MACE-MPA-0 (machine-learned potential) predicts that Cu1 Mg1 Sc1 (#189) has a G_Hill of 23.25 GPa, a Hill-averaged Young's modulus of 62.20 GPa, an elastic constant C11 of 97.63 GPa, an elastic constant C12 of 47.76 GPa, an elastic constant C13 of 58.12 GPa and an elastic constant C33 of 63.93 GPa.
DFT-PBEsol predicts that Al1 Ga1 In2 Se2 Te2 (#1) has a volume per atom of 28 A^3/atom.